Simulation summary

Crystal & Symmetry & System & Method & Remark & Three-axis average of the transverse orbital MR at a field-mean free path product of 100 T nm [%] & Three-axis average of the transverse orbital MR at a field-mean free path product of 1000 T nm [%] & Orbital Δρ∥/ρ0 averaged over three axes at Bℓ = 100 T·nm [%] & Orbital Δρ∥/ρ0 averaged over three axes at Bℓ = 1000 T·nm [%] \\
\hline
LuCu4Al8 & I4/mmm & structure optimized with r2SCAN & r2SCAN with spin–orbit coupling + Boltzmann transport with a constant mean free path & not checked against measurements & 3.8 & 86 & 1.9 & 27 \\
Ba5Ga5Pb & P-6m2 & structure optimized with r2SCAN & LAK + Boltzmann transport with a constant mean free path & not checked against measurements & 1.6 & 42 & 0.59 & 9.6 \\
NaPb3 & Pm-3m & r2SCAN structure & PBEsol + Boltzmann transport with a constant mean free path & not checked against measurements & 2.3 & 44 & 1.1 & 20 \\
body-centered cubic Rb & - & structure optimized with r2SCAN & LAK + Boltzmann transport with a constant mean free path & not checked against measurements & 0.00 & 0.014 & 0.00 & 0.005 \\
tetragonal Nb5Ge3 & - & structure optimized with r2SCAN & r2SCAN with spin–orbit coupling + Boltzmann transport with a constant mean free path & not checked against measurements & 3.6 & 66 & 1.2 & 22 \\
Cu2ScAl & Fm-3m & structure optimized with r2SCAN & HSE06 + Boltzmann transport with a constant mean free path & not checked against measurements & 0.70 & 40 & 0.19 & 3.8 \\
Pd3Bi2S2 & C2/m & structure relaxed with r2SCAN, axes chosen so that a > b > c & HSE06 + Boltzmann transport with a constant mean free path & not checked against measurements & 1.6 & 47 & 0.79 & 15 \\
YPtIn & P-62m & structure optimized with r2SCAN & r2SCAN with spin–orbit coupling + Boltzmann transport with a constant mean free path & not checked against measurements & 2.3 & 48 & 1.1 & 17 \\
Ni2Ge & Pnma & r2SCAN-optimized geometry with lattice parameters b < a < c & HSE06 + Boltzmann transport with a constant mean free path & not checked against measurements & 1.2 & 25 & 0.73 & 15 \\
MgIr3Si7 & R-3c & structure optimized with r2SCAN & LAK + Boltzmann transport with a constant mean free path & not checked against measurements & 1.7 & 29 & 0.84 & 13 \\
ZrCuGeAs & P4/nmm & structure optimized with r2SCAN & PBEsol + Boltzmann transport with a constant mean free path & not checked against measurements & 4.0 & 130 & 2.4 & 70 \\
BaIrIn4 & Pmma & r2SCAN-relaxed structure, b < c < a & HSE06 + Boltzmann transport with a constant mean free path & not checked against measurements & 2.1 & 61 & 0.52 & 9.9 \\
YMoC2 & Pnma & r2SCAN structure, axes b < a < c & HSE06 + Boltzmann transport with a constant mean free path & not checked against measurements & 2.2 & 57 & 0.99 & 19 \\
LaNiC2 & Amm2 & r2SCAN-optimized geometry with lattice parameters a < b < c & r2SCAN with spin–orbit coupling + Boltzmann transport with a constant mean free path & not checked against measurements & 0.40 & 23 & 0.26 & 14 \\
CsHg2 & Imma & r2SCAN-optimized geometry with lattice parameters a < b < c & r2SCAN + Boltzmann transport with a constant mean free path & not checked against measurements & 2.5 & 50 & 1.5 & 25 \\
LaNi2AsN & Cmcm & r2SCAN structure, axes a < c < b & HSE06 + Boltzmann transport with a constant mean free path & not checked against measurements & 1.2 & 30 & 0.34 & 7.9 \\